Calculations on a free-standing (001) film of 6 cation layers cut from monoclinic (P21/c) Hf0.5Zr0.5O2 (Hf and Zr in alternate planes, 2×1 cell, bare, doped with 2 Gd for Hf and 1 O vacancy per 53 Å² cell, dopants in the second cation layer at the face with the lower vacuum level before doping) with one-shot HSE06 on r²SCAN+rVV10 orbitals and geometries (remark: not checked against measurements; includes a lasting rearrangement of the host) yield a dissolution energy of bixbyite Gd2O3 with displaced host cations forming monoclinic HfO2 of 0.572 eV per Gd.